[PBEsol+DMFT] Hf₄TiC₂N₃ (Immm): maximum dynamically screened moment of a d shell in the paramagnetic state = 0.206 μ_B, largest instantaneous d-shell magnetic moment = 1.429 μ_B, QP mass enhancement = 1.159
[WC] SnSi₃ (P3m1), neutral silicon self-interstitial, supercell of 48 atoms: mean density of states in a window of roughly ±0.4 eV centred on EF = 0.124 states/eV per atom
[HISS] Fe3Pt2Ni (P4/mmm): mean density of states in a window of roughly ±0.2 eV centred on EF = 0.284 states/eV per atom, spin polarization ratio near the Fermi energy = -28.41 %, largest on-site spin moment = 3.420 μ_B
[r²SCAN] SbScO₃ (R3m): volume = 15 Å^3/atom